crystal; case; functional; remark; result
α-cristobalite SiO2(101) with 4.9 F per nm²; ligand transfer F* + SiHCl(CH3)2 → Cl* + SiHF(CH3)2, which hands Cl to a top Si atom (originally bonded to 3 O and 1 F), 1.63 nm² cell; transition-state theory on r2SCAN+rVV10; this method missed its lab check on barriers; "log10 of the rate of crossing the barrier in s⁻¹ (from the gas at 1 Torr, per free site, 150 °C) -17.9; log10 of the rate of crossing the barrier in s⁻¹ (from the gas at 1 Torr, per free site, 250 °C) -14.3; log10 of the rate of crossing the barrier in s⁻¹ (from the gas at 1 Torr, per free site, 350 °C) -11.9; log10 of the rate constant of crossing the barrier in s⁻¹ (from the adsorbed state, 150 °C) -10.8; log10 of the rate constant of crossing the barrier in s⁻¹ (from the adsorbed state, 250 °C) -6.5; log10 of the rate constant of crossing the barrier in s⁻¹ (from the adsorbed state, 350 °C) -3.6"
amorphous InGaZnO4 (cooled at 3 K/ps); "O atom (neighbours Zn at 1.85 Å (which has 4 O), Ga at 1.91 Å (5 O), In at 2.21 Å (6 O); 2.18 Å from the defect) at an O vacancy holding one H (charge +1; as H on metal; the missing O was bonded to 1 In, 1 Ga and 2 Zn; nearest metals Ga at 1.9 Å, Zn at 2.1 Å, Zn at 2.5 Å, In at 2.6 Å and Ga at 3.5 Å)"; LAK on r2SCAN geometries; "such values missed their lab check; a learned potential made the glass"; "quadrupole coupling C_Q of ¹⁷O -2.44 MHz; field-gradient asymmetry η 0.41"